CH3-functionalized a-SiO2 with 4.1 Si-CH3 sites per nm², N atom (in a molecule with no bond to the surface; bonded to H, C and N; donating an H bond to O) of intact adsorbed 1,2,4-triazole, θ = 0.69 nm⁻² by HSE06 ΔSCF on r2SCAN+rVV10 geometries (remark: not checked against measurements; one small patch, and a learned potential made the glass) → core-level N 1s binding-energy shift (relative to N bonded to H, C and N in gaseous triazole) -1.91 eV
β-Si3N4, H_i–H_i center, charge 0, atom: N with 3 Si at 1.73 to 1.74 Å, 2.5 Å from the defect by r2SCAN ΔSCF (remark: such values missed their lab check) → N 1s XPS chemical shift vs. the equivalent site in the defect-free crystal -0.08 eV, N 1s binding energy minus its site-averaged value in the defect-free lattice 0.02 eV, initial-state N 1s binding-energy shift with respect to the corresponding site in the pristine crystal -0.08 eV, core-hole screening component of the nitrogen 1s XPS chemical shift vs. the same crystallographic site in the defect-free crystal 0.00 eV
clean (0001) surface of ruthenium, N atom (in C2H6N; bonded to 2 C, and to 2 Ru of the surface; one of 2 alike) of the adsorbed product of the step Ti(NMe2)3* → Ti(NMe2)2* + NMe2* (earlier: Ti(NMe2)4 dissociates at its bond to NMe2), θ = 0.99 nm⁻² by r2SCAN ΔSCF on r2SCAN+rVV10 geometries (remark: not checked against measurements; the product may have lower forms) → Fermi-referenced N 1s BE plus the adsorbate-free surface's work function, minus the 1s BE of nitrogen bonded to 2 C and Ti in gas-phase TDMAT 0.71 eV, initial-state part of the N 1s shift (relative to N bonded to 2 C and Ti in gaseous Ti(NMe2)4, after adding the adsorbate-free surface's work function) 3.20 eV, final-state (screening) part of the N 1s shift (relative to N bonded to 2 C and Ti in gaseous Ti(NMe2)4, after adding the adsorbate-free surface's work function) -2.49 eV